First-principles data

* a Si vacancy near the interface of pseudomorphic Si0.75Ge0.25 on Si(001), 3.4 Å into the Si from interface 1, at a site bonded to 4 Si: DFT-r2SCAN (remark: one site in one model; one charge is only metastable; the same calculation in HSE06 missed its lab check) thermodynamic charge-state transition energy (+2/+1) from the valence band top of Si0.75Ge0.25 -0.26 eV